Computed values

When the (101̄0) NiGe surface in P6/mmm, #191 (t_film = 14.3 Å) is calculated with PET-OMat-S (machine-learned potential), the specific surface energy is 1.30 J/m2. We ran PET-OMAD-S (machine-learned potential) on the (110) Ca₂PdAu surface in Fm3̄m, #225 (t_film = 12.5 Å) and found that its specific surface energy is 0.66 J/m2. We ran DFT (PBEsol) on the (101) NaAlPo₂ surface in I4/mcm, #140 (t_film = 5.3 Å) and found that its specific surface energy is 0.18 J/m2. When the (110) surface of CoNi5Cu4 in P4/mmm (7.0 Å film) is calculated with DFT (r2SCAN), the specific surface energy is 2.21 J/m2. We ran MS-PBEl on the (100) Ti₂Pt surface in I4/mmm, #139 (t_film = 11.0 Å) (remark: doubtful: it includes the strain energy of another functional's geometry) and found that its specific surface energy is 2.38 J/m2. We ran BEEF-vdW on the (110) RhCoNiAl₃ surface in P4mm, #99 (t_film = 4.1 Å) (remark: doubtful: it includes the strain energy of another functional's geometry) and found that its specific surface energy is 1.96 J/m2. When the (100) GaAl₂PSb₂ surface in Imm2, #44 (t_film = 4.2 Å) is calculated with PET-OMAD-S+D3(BJ) (machine-learned potential), the specific surface energy is 0.79 J/m2. We ran MACE-MPA-0 (machine-learned potential) on the (110) surface of Ba3O2 in I41md (8.2 Å film) and found that its specific surface energy is 0.04 J/m2. When the (110) LaCu₂F₆ surface in C2/m, #12 (t_film = 3.7 Å) is calculated with WC (remark: doubtful: it includes the strain energy of another functional's geometry), the specific surface energy is 0.33 J/m2. When the (112̄0) RhCo₃Ni₂ surface in P3m1, #156 (t_film = 6.3 Å) is calculated with vdW-DF-C09 (remark: doubtful: it includes the strain energy of another functional's geometry), the specific surface energy is 3.19 J/m2. When the (101̄0) Mg₃Y₃PtSi₂ surface in P6̄2m, #189 (t_film = 18.6 Å) is calculated with r2SCAN+SOC, the specific surface energy is 1.36 J/m2. We ran DFT (r2SCAN) on the (100) CaLa₅Au₆ surface in Immm, #71 (t_film = 7.9 Å) and found that its specific surface energy is 0.79 J/m2.